DFT results

r²SCAN+rVV10 predicts that the reaction Si-O + HCl → Si-Cl + H-O of one molecule with one Si-O bond in phosphorus-doped oxide (PSG) with 1 P per 8 Si (Si<sub>32</sub>P<sub>4</sub>O<sub>74</sub> cell) (at one 1.61 Å bond picked as typical, with the attacked Si bonded to 4 O, and the leaving O to 2 Si at an angle of 158° to the bond) (remark: this method missed its lab check on reaction energies; the glass is a bond-switching model) has a free energy change of the reaction at 25 °C with every gaseous species at 1 bar of 1.04 eV, a free energy change of the reaction at 400 °C with every gaseous species at 1 bar of 1.59 eV and a free energy change of the reaction at 900 °C with every gaseous species at 1 bar of 2.30 eV.

r²SCAN+rVV10 predicts that the reaction Si-N + CH3OH → Si-OCH3 + H-N of one molecule with one Si-N bond in Si<sub>44</sub>N<sub>62</sub>H<sub>26</sub> supercell representing amorphous SiN:H with 20 at% H (at one 1.79 Å bond picked for a low transition state, with the attacked Si bonded to 1 H and 3 N, and the leaving N to 1 H and 2 Si at angles of 119° and 126° to the bond) (remark: this method missed its lab check on reaction energies; the glass is a bond-switching model; includes a lasting rearrangement of the glass) has a free energy change of the reaction at 25 °C with every gaseous species at 1 bar of -0.25 eV, a free energy change of the reaction at 400 °C with every gaseous species at 1 bar of 0.45 eV and a free energy change of the reaction at 900 °C with every gaseous species at 1 bar of 1.35 eV.

r²SCAN+rVV10 predicts that the reaction Si-N + H2S → Si-SH + H-N of one molecule with one Si-N bond in amorphous hydrogenated silicon carbonitride (a-SiCN:H) containing 39 at.% hydrogen (Si<sub>36</sub>N<sub>22</sub>C<sub>28</sub>H<sub>54</sub> model) (at one 1.73 Å bond picked as typical, with the attacked Si bonded to 2 N and 2 C, and the leaving N to 1 H and 2 Si at angles of 121° and 123° to the bond) (remark: this method missed its lab check on reaction energies; the glass is a bond-switching model; the attacked bond doesn't fully break) has a free energy change of the reaction at 25 °C with every gaseous species at 1 bar of 1.52 eV, a free energy change of the reaction at 400 °C with every gaseous species at 1 bar of 2.17 eV and a free energy change of the reaction at 900 °C with every gaseous species at 1 bar of 2.99 eV.

r²SCAN+rVV10 gives the reaction Si-N + HF → Si-F + H-N of one molecule with one Si-N bond in a-SiOCN containing 11 at.% H (Si<sub>40</sub>O<sub>40</sub>N<sub>18</sub>C<sub>10</sub>H<sub>14</sub> cell) (at one 1.73 Å bond picked for a low transition state, with the attacked Si bonded to 3 O and 1 N, and the leaving N to 1 H and 2 Si at angles of 116° and 116° to the bond) (remark: this method missed its lab check on reaction energies; the glass is a bond-switching model) a free energy change of the reaction at 25 °C with every gaseous species at 1 bar of -0.07 eV, a free energy change of the reaction at 400 °C with every gaseous species at 1 bar of 0.49 eV and a free energy change of the reaction at 900 °C with every gaseous species at 1 bar of 1.21 eV.

r²SCAN+rVV10 predicts that the reaction Ga-O + HF → Ga-F + H-O of one molecule with one Ga-O bond in InGaZnO<sub>4</sub> (amorphous) (at one 1.91 Å bond picked for a low transition state, with the attacked Ga bonded to 5 O, and the leaving O to 2 Ga and 1 In at angles of 104° and 105° to the bond) (remark: this method missed its lab check on reaction energies; a learned potential made the glass; other bonds change too; the search is unsure in glasses with a metal; the molecule falls apart with no barrier) has a free energy change of the reaction at 25 °C with every gaseous species at 1 bar of -0.70 eV, a free energy change of the reaction at 400 °C with every gaseous species at 1 bar of -0.12 eV and a free energy change of the reaction at 900 °C with every gaseous species at 1 bar of 0.63 eV.

r²SCAN+rVV10 predicts that the reaction Si-N + HF → Si-F + H-N of one molecule with one Si-N bond in Si<sub>3</sub>N<sub>4</sub> (amorphous) (at one 1.63 Å bond picked for a low transition state, with the attacked Si bonded to 4 N, and the leaving N to 2 Si at an angle of 113° to the bond) (remark: this method missed its lab check on reaction energies; a learned potential made the glass; the molecule splits at another bond first; the attacked bond doesn't fully break) has a free energy change of the reaction at 25 °C with every gaseous species at 1 bar of -0.56 eV, a free energy change of the reaction at 400 °C with every gaseous species at 1 bar of 0.03 eV and a free energy change of the reaction at 900 °C with every gaseous species at 1 bar of 0.80 eV.

r²SCAN+rVV10 predicts that the reaction Si-C + H2 → Si-H + H-C of one molecule with one Si-C bond in amorphous SiBCN with 8% H (modelled as Si28B24N54C8H10) (at one 1.96 Å bond picked as typical, with the attacked Si bonded to 3 N and 1 C, and the leaving C to 1 B and 3 Si at angles of 80°, 108° and 134° to the bond) (remark: this method missed its lab check on reaction energies; the glass is a bond-switching model; other bonds change too; this glass's gap and easiest reactions may be those of defects) has a free energy change of the reaction at 25 °C with every gaseous species at 1 bar of 1.30 eV, a free energy change of the reaction at 400 °C with every gaseous species at 1 bar of 1.83 eV and a free energy change of the reaction at 900 °C with every gaseous species at 1 bar of 2.55 eV.

r²SCAN+rVV10 predicts that the reaction Si-Si + H2O → Si-OH + H-Si of one molecule with one Si-Si bond in silicon (amorphous, hydrogenated, 10 at.% H, cell formula H<sub>12</sub>Si<sub>108</sub>) (at one 2.34 Å bond picked as typical, with the attacked Si bonded to 4 Si, and the leaving Si to 4 Si at angles of 106°, 106° and 109° to the bond) (remark: this method missed its lab check on reaction energies; a learned potential made the glass; other bonds change too; some cells of the glass have a lower form) has a free energy change of the reaction at 25 °C with every gaseous species at 1 bar of 1.86 eV, a free energy change of the reaction at 400 °C with every gaseous species at 1 bar of 2.43 eV and a free energy change of the reaction at 900 °C with every gaseous species at 1 bar of 3.14 eV.

r²SCAN+rVV10 predicts that the reaction Si-O + H2 → Si-H + H-O of one molecule with one Si-O bond in borophosphosilicate glass with three B and two P to 14 Si (modelled as Si28B6P4O75) (at one 1.62 Å bond picked as typical, with the attacked Si bonded to 4 O, and the leaving O to 2 Si at an angle of 143° to the bond) (remark: this method missed its lab check on reaction energies; the glass is a bond-switching model) has a free energy change of the reaction at 25 °C with every gaseous species at 1 bar of 1.86 eV, a free energy change of the reaction at 400 °C with every gaseous species at 1 bar of 2.33 eV and a free energy change of the reaction at 900 °C with every gaseous species at 1 bar of 2.95 eV.

r²SCAN+rVV10 predicts that the reaction Si-N + HBr → Si-Br + H-N of one molecule with one Si-N bond in Si<sub>2</sub>N<sub>2</sub>O (amorphous) (at one 1.78 Å bond picked as typical, with the attacked Si bonded to 1 O and 3 N, and the leaving N to 3 Si at angles of 123° and 123° to the bond) (remark: this method missed its lab check on reaction energies; a learned potential made the glass; the molecule splits at another bond first; the attacked bond doesn't fully break) has a free energy change of the reaction at 25 °C with every gaseous species at 1 bar of 2.53 eV, a free energy change of the reaction at 400 °C with every gaseous species at 1 bar of 3.14 eV and a free energy change of the reaction at 900 °C with every gaseous species at 1 bar of 3.94 eV.

r²SCAN+rVV10 predicts that the reaction Al-O + HBr → Al-Br + H-O of one molecule with one Al-O bond in Al<sub>2</sub>O<sub>3</sub> (amorphous) (at one 1.91 Å bond picked as typical, with the attacked Al bonded to 5 O, and the leaving O to 4 Al at angles of 91°, 92° and 156° to the bond) (remark: this method missed its lab check on reaction energies; a learned potential made the glass; other bonds change too; the search is unsure in glasses with a metal; the molecule falls apart with no barrier; the attacked bond doesn't fully break) has a free energy change of the reaction at 25 °C with every gaseous species at 1 bar of 3.67 eV, a free energy change of the reaction at 400 °C with every gaseous species at 1 bar of 4.30 eV and a free energy change of the reaction at 900 °C with every gaseous species at 1 bar of 5.11 eV.

r²SCAN+rVV10 gives the reaction Si-N + NH3 → Si-NH2 + H-N of one molecule with one Si-N bond in Hf<sub>2</sub>Si<sub>2</sub>O<sub>5</sub>N<sub>2</sub> (amorphous) (at one 1.78 Å bond picked for a low transition state and for a low product, with the attacked Si bonded to 3 O and 1 N, and the leaving N to 3 Si at angles of 116° and 120° to the bond) (remark: this method missed its lab check on reaction energies; a learned potential made the glass; other bonds change too; the search is unsure in glasses with a metal) a free energy change of the reaction at 25 °C with every gaseous species at 1 bar of -0.88 eV, a free energy change of the reaction at 400 °C with every gaseous species at 1 bar of -0.24 eV and a free energy change of the reaction at 900 °C with every gaseous species at 1 bar of 0.56 eV.

r²SCAN+rVV10 predicts that the reaction Si-O + HF → Si-F + H-O of one molecule with one Si-O bond in amorphous Si<sub>36</sub>F<sub>8</sub>O<sub>68</sub> representing fluorosilicate glass (SiOF) with 7 at.% F (at one 1.62 Å bond picked as typical, with the attacked Si bonded to 4 O, and the leaving O to 2 Si at an angle of 142° to the bond) (remark: this method missed its lab check on reaction energies; the glass is a bond-switching model) has a free energy change of the reaction at 25 °C with every gaseous species at 1 bar of 0.53 eV, a free energy change of the reaction at 400 °C with every gaseous species at 1 bar of 1.08 eV and a free energy change of the reaction at 900 °C with every gaseous species at 1 bar of 1.78 eV.

r²SCAN+rVV10 predicts that the reaction Si-O + H2O → Si-OH + H-O of one molecule with one Si-O bond in porous low-k organosilicate glass (SiCOH) with two methyl groups per three Si atoms (simulated as Si<sub>27</sub>C<sub>18</sub>O<sub>45</sub>H<sub>54</sub>) (at one 1.63 Å bond picked as typical, with the attacked Si bonded to 3 O and 1 C, and the leaving O to 2 Si at an angle of 134° to the bond) (remark: this method missed its lab check on reaction energies; the glass is a bond-switching model) has a free energy change of the reaction at 25 °C with every gaseous species at 1 bar of 0.39 eV, a free energy change of the reaction at 400 °C with every gaseous species at 1 bar of 1.00 eV and a free energy change of the reaction at 900 °C with every gaseous species at 1 bar of 1.77 eV.

r²SCAN+rVV10 predicts that the reaction C=C + H2O → C(OH)-CH of one molecule with one C=C bond in amorphous carbon hydrogenated to 36 at.% H (model composition C<sub>96</sub>H<sub>54</sub>) (at one 1.34 Å bond picked as typical, with the attacked C bonded to 1 H and 2 C, and the double bond's other C to 1 H and 2 C at angles of 119° and 121° to the bond) (remark: this method missed its lab check on reaction energies; the glass is a bond-switching model) has a free energy change of the reaction at 25 °C with every gaseous species at 1 bar of 0.99 eV, a free energy change of the reaction at 400 °C with every gaseous species at 1 bar of 1.67 eV and a free energy change of the reaction at 900 °C with every gaseous species at 1 bar of 2.56 eV.

r²SCAN+rVV10 predicts that the reaction Si-O + H2 → Si-H + H-O of one molecule with one Si-O bond in SiO<sub>2</sub> (amorphous) (at one 1.62 Å bond picked for a low transition state, with the attacked Si bonded to 4 O, and the leaving O to 2 Si at an angle of 132° to the bond) (remark: this method missed its lab check on reaction energies; a learned potential made the glass) has a free energy change of the reaction at 25 °C with every gaseous species at 1 bar of 1.01 eV, a free energy change of the reaction at 400 °C with every gaseous species at 1 bar of 1.48 eV and a free energy change of the reaction at 900 °C with every gaseous species at 1 bar of 2.11 eV.

r²SCAN+rVV10 gives the reaction Si-O + HBr → Si-Br + H-O of one molecule with one Si-O bond in bridged organosilica glass (SiCOH) with 25% CH<sub>2</sub> and 75% O bridges (simulated as Si<sub>32</sub>C<sub>16</sub>O<sub>48</sub>H<sub>32</sub>) (at one 1.63 Å bond picked for a low transition state, with the attacked Si bonded to 3 O and 1 C, and the leaving O to 2 Si at an angle of 130° to the bond) (remark: this method missed its lab check on reaction energies; the glass is a bond-switching model; the attacked bond doesn't fully break) a free energy change of the reaction at 25 °C with every gaseous species at 1 bar of 1.14 eV, a free energy change of the reaction at 400 °C with every gaseous species at 1 bar of 1.72 eV and a free energy change of the reaction at 900 °C with every gaseous species at 1 bar of 2.47 eV.

r²SCAN+rVV10 gives the reaction Si-C + H2O → Si-OH + H-C of one molecule with one Si-C bond in amorphous hydrogenated silicon carbide (a-SiC:H) containing 42 at.% hydrogen (Si<sub>40</sub>C<sub>44</sub>H<sub>60</sub> model) (at one 1.9 Å bond picked for a low transition state, with the attacked Si bonded to 4 C, and the leaving C to 4 Si at angles of 86°, 121° and 122° to the bond) (remark: this method missed its lab check on reaction energies; the glass is a bond-switching model) a free energy change of the reaction at 25 °C with every gaseous species at 1 bar of 1.27 eV, a free energy change of the reaction at 400 °C with every gaseous species at 1 bar of 1.90 eV and a free energy change of the reaction at 900 °C with every gaseous species at 1 bar of 2.69 eV.

r²SCAN+rVV10 predicts that the reaction Si-Si + HF → Si-F + H-Si of one molecule with one Si-Si bond in a-SiO_x with x = 1.5 (simulation cell: Si<sub>44</sub>O<sub>66</sub>) (at one 2.33 Å bond picked for a low transition state, with the attacked Si bonded to 2 O and 2 Si, and the leaving Si to 2 O and 2 Si at angles of 101°, 111° and 122° to the bond) (remark: this method missed its lab check on reaction energies; the glass is a bond-switching model) has a free energy change of the reaction at 25 °C with every gaseous species at 1 bar of -0.50 eV, a free energy change of the reaction at 400 °C with every gaseous species at 1 bar of 0.08 eV and a free energy change of the reaction at 900 °C with every gaseous species at 1 bar of 0.84 eV.

r²SCAN+rVV10 gives the reaction Si-O + HF → Si-F + H-O of one molecule with one Si-O bond in Zn<sub>2</sub>SiO<sub>4</sub> (amorphous) (at one 1.6 Å bond picked for a low transition state, with the attacked Si bonded to 4 O, and the leaving O to 1 Si and 1 Zn at an angle of 109° to the bond) (remark: this method missed its lab check on reaction energies; a learned potential made the glass; other bonds change too; the search is unsure in glasses with a metal) a free energy change of the reaction at 25 °C with every gaseous species at 1 bar of -0.56 eV, a free energy change of the reaction at 400 °C with every gaseous species at 1 bar of 0.03 eV and a free energy change of the reaction at 900 °C with every gaseous species at 1 bar of 0.80 eV.

r²SCAN+rVV10 predicts that the reaction Ta-N + H2O → Ta-OH + H-N of one molecule with one Ta-N bond in amorphous Ta3N5 (at one 2.06 Å bond picked for a low transition state, with the attacked Ta bonded to 6 N, and the leaving N to 3 Ta at angles of 103° and 119° to the bond) (remark: this method missed its lab check on reaction energies; a learned potential made the glass; other bonds change too; the search is unsure in glasses with a metal; the attacked bond doesn't fully break) has a free energy change of the reaction at 25 °C with every gaseous species at 1 bar of -0.35 eV, a free energy change of the reaction at 400 °C with every gaseous species at 1 bar of 0.28 eV and a free energy change of the reaction at 900 °C with every gaseous species at 1 bar of 1.07 eV.

r²SCAN+rVV10 gives the reaction Ge-S + H2O → Ge-OH + H-S of one molecule with one Ge-S bond in GeS<sub>2</sub> (amorphous) (at one 2.15 Å bond picked for a low transition state, with the attacked Ge bonded to 3 S, and the leaving S to 2 Ge at an angle of 105° to the bond) (remark: this method missed its lab check on reaction energies; a learned potential made the glass; the attacked bond doesn't fully break) a free energy change of the reaction at 25 °C with every gaseous species at 1 bar of -0.36 eV, a free energy change of the reaction at 400 °C with every gaseous species at 1 bar of 0.24 eV and a free energy change of the reaction at 900 °C with every gaseous species at 1 bar of 0.98 eV.

r²SCAN+rVV10 gives the reaction Mg-O + HF → Mg-F + H-O of one molecule with one Mg-O bond in MgSiO<sub>3</sub> (amorphous) (at one 3.05 Å bond picked as typical, with the attacked Mg bonded to 5 O, and the leaving O to 2 Si at angles of 77° and 149° to the bond) (remark: this method missed its lab check on reaction energies; a learned potential made the glass; other bonds change too; the search is unsure in glasses with a metal; the attacked bond doesn't fully break; counted from a lower form of the glass) a free energy change of the reaction at 25 °C with every gaseous species at 1 bar of 0.70 eV, a free energy change of the reaction at 400 °C with every gaseous species at 1 bar of 1.28 eV and a free energy change of the reaction at 900 °C with every gaseous species at 1 bar of 2.01 eV.

r²SCAN+rVV10 gives the reaction Si-O + H2 → Si-H + H-O of one molecule with one Si-O bond in Si<sub>22</sub>C<sub>22</sub>O<sub>33</sub>H<sub>66</sub> model of organosilicate glass (SiCOH) with a methyl-to-silicon ratio of 1 (at one 1.63 Å bond picked for a low product, with the attacked Si bonded to 3 O and 1 C, and the leaving O to 2 Si at an angle of 135° to the bond) (remark: this method missed its lab check on reaction energies; the glass is a bond-switching model) a free energy change of the reaction at 25 °C with every gaseous species at 1 bar of 1.35 eV, a free energy change of the reaction at 400 °C with every gaseous species at 1 bar of 1.82 eV and a free energy change of the reaction at 900 °C with every gaseous species at 1 bar of 2.45 eV.